Calculated properties

We ran r²SCAN + spin-orbit coupling on n-type conduction in Ga₂Sr₃P₄ in No. 15 and found that its maximum PF/τ at 300 K with a Seebeck coefficient of at least 100 μV/K in magnitude is 16 ×10¹⁰ W/(m K² s). When n-type conduction in stibioclaudetite (SbAsO₃) in No. 14 is calculated with r²SCAN + spin-orbit coupling, the maximum PF/τ at 300 K is 8.7 ×10¹⁰ W/(m K² s), the maximum PF/τ at 600 K is 19 ×10¹⁰ W/(m K² s) and the maximum PF/τ at 900 K is 27 ×10¹⁰ W/(m K² s).